Calculated properties

| compound | case | theory | remark | result |
|---|---|---|---|---|
| baddeleyite-type HfO2 | substitutional tungsten on the hafnium site paired with substitutional aluminum on the hafnium site, charge state +1 | r2SCAN | - | Bader charge of O (one atom 2.9 Å from the defect's centre, the higher in value of 2 sorts there) -1.32 e; Bader charge of O (one atom 3.1 Å from the defect's centre, the lower in value of 2 sorts there) -1.38 e; Bader charge of O (one atom 3.1 Å from the defect's centre, the higher in value of 2 sorts there) -1.20 e; Bader charge of Hf (one atom 3.1 Å from the defect's centre) 2.66 e; Bader charge of O (one atom 3.2 Å from the defect's centre) -1.29 e; Bader charge of O (one atom 3.7 Å from the defect's centre, the lower in value of 2 sorts there) -1.41 e |
| α-cristobalite SiO2(101) with 4.9 single silanols per nm² | O atom (in CH3O3Zn; bonded to C, O and Zn) of the adsorbed product of the step O-ZnMe* + O3 → O-Zn(OOOMe)* (earlier: ZnMe2 binds at O-H and loses Me as CH4), coverage 0.61 per nm² | r2SCAN on r2SCAN+rVV10 geometries | the product may have lower forms; less sure, as electrons probably drifted into a level that the hole pulls down | Bader charge of O (with the core hole, counting its charge) -0.38 e; adsorbate's gain of Bader electrons with the core hole (which overstates the charge transfer) 0.15 |